Simulation summary

BaPtAl2 (space group Cmcm, No. 63) by GGA-PBEsol => lattice constant a 4.251 Å, lattice constant b 12.16 Å, lattice constant c 7.326 Å, density 6.778 g/cm³, mean distance to the nearest neighbour 2.711 Å
PdCuAuIn (space group Pmmm, No. 47), P = 1.5 GPa by r²SCAN => lattice constant a 3.854 Å, lattice constant b 3.962 Å, lattice constant c 4.166 Å, density 12.58 g/cm³, mean distance to the nearest neighbour 2.763 Å, shortest distance from Pd to its first shell of neighbours 2.763 Å